DFT results

PET-MAD-S 1.6 (machine-learned potential) gives AlB3PSb2As (space group Pm) (remark: doubtful: the cell and its end members may not have kept one structure) a ΔE_mix vs. Pm AlB3PAs3 and Pm AlB3PSb3 of -57.48 meV atom⁻¹.